Simulation summary

| Compound | Symmetry | Case | Functional | Remark | Result |
|---|---|---|---|---|---|
| Ca9In2O12 | No. 63 | - | HSE06 | - | theoretical band gap 4.19 eV |
| Sc2HfC2Bi2 | No. 166 | - | r²SCAN+D4 | - | barrier to sliding 0.67 meV/Å²; barrier to sliding, at the harder gap if there are two 0.67 meV/Å² |
| (101)-oriented InBrCl2 surface | No. 136 | atoms: as cut | HSE06, as a correction to r²SCAN+rVV10 | - | ionisation energy by HSE06 7.03 eV; electron affinity by HSE06 3.93 eV |
| Ba2GaTaO6 | P63mc | (11-24) surface | r2SCAN | - | surface energy 1.18 J/m² |
| (010)-oriented Ti3InGaB4 surface | No. 31 | - | PBEsol | - | surface energy 0.68 J/m² |
| NaMgZnAlTe4 | No. 82 | - | r2SCAN | - | theoretical band gap 2.27 eV |
| Ca3Pt2 | No. 127 | - | PBEsol | - | bulk modulus 60 GPa |
| (001)-oriented mercury amide chloride surface | No. 51 | - | r²SCAN+rVV10 | about 0.5 eV less on a face of like energy | semilocal electron affinity 3.23 eV; semilocal ionisation energy 6.12 eV |
| Hf5Ru3 | No. 123 | - | r2SCAN | - | net magnetic moment 0.00 μB per atom |
| Li6MgHf2Zr2N8 | No. 166 | - | HSE06 | - | theoretical band gap 2.64 eV |
| SrZr4N5 | No. 12 | - | r2SCAN | - | net magnetic moment 0.00 μB per atom |
| AlV2O4 | R3m | - | r2SCAN | - | formation energy -2.77 eV per atom |